| Compound | Space group | Theory | Reflectance at 450 nm [%] | Reflectance at 550 nm [%] | Reflectance at 633 nm [%] | Reflectance at 650 nm [%] |
|---|---|---|---|---|---|---|
| Ti-Ni-Rh compound Ti3Ni2Rh | P2/m, monoclinic | r²SCAN | 50 | 46 | 51 | 52 |
| MgAgIn | I4mm | r²SCAN | 79 | 73 | 70 | 69 |
| potassium lutetium iridium oxide K2LuIrO6 | Fm-3m, cubic | r²SCAN | 47 | 39 | 37 | 38 |
| PdPtAgZn | P4mm | r²SCAN | 55 | 55 | 60 | 61 |
| Er-Ga compound ErGa | Cmcm, orthorhombic | r²SCAN | 38 | 46 | 47 | 48 |
| Dy4MgRh | F-43m | r²SCAN | 57 | 57 | 54 | 55 |
| Mg-Ta-Pd compound MgTaPd14 | P4/mmm, tetragonal | r²SCAN | 63 | 64 | 67 | 66 |
| Ti4AlC3 | P63/mmc | r²SCAN | 47 | 49 | 53 | 52 |
| YTa2Ga2 | I4/mmm | r²SCAN | 46 | 40 | 42 | 43 |
| Ca2Pt4GeAs3 | P-4m2, tetragonal | r²SCAN | 39 | 44 | 57 | 58 |
| Ba-Au-Zn compound Ba2Au3Zn | Fmmm, orthorhombic | r²SCAN | 45 | 53 | 51 | 49 |
| Zr-Ni-Pt compound Zr4Ni3Pt | Pmm2, orthorhombic | r²SCAN | 50 | 53 | 54 | 55 |
| Pt3GeBi2 | Cmcm, orthorhombic | r²SCAN | 57 | 63 | 68 | 69 |
| Hf6RhIr5 | C2/m | r²SCAN | 44 | 52 | 52 | 52 |
| Mg-Pd-Cu compound Mg8PdCu2 | Immm, orthorhombic | r²SCAN | 74 | 74 | 63 | 62 |
| La-Rh-Ag compound La2RhAg | R-3m, rhombohedral | r²SCAN | 47 | 48 | 56 | 56 |
| Sc-Ni-Ga compound Sc4Ni2Ga5 | P2/m, monoclinic | r²SCAN | 49 | 50 | 57 | 59 |
| Ba-Ru-Sn compound Ba3Ru2Sn7 | Cmmm, orthorhombic | r²SCAN | 45 | 47 | 49 | 51 |
| Sr-Co-Zn compound SrCo2Zn3 | P6/mmm, hexagonal | r²SCAN | 50 | 62 | 63 | 63 |
| Y-Ag-Sn compound Y2AgSn3 | Fmmm, orthorhombic | r²SCAN | 56 | 59 | 62 | 62 |
| sodium palladium hydride NaPd3H2 | Cmmm, orthorhombic | r²SCAN | 43 | 50 | 50 | 49 |
| ytterbium zirconium arsenide YbZrAs2 | R-3m, rhombohedral | r²SCAN | 36 | 41 | 40 | 40 |
| Ta4GaC3 | P63/mmc | r²SCAN | 55 | 59 | 56 | 56 |
| Li3Sc3SnGe2 | P-62m | r²SCAN | 52 | 52 | 51 | 52 |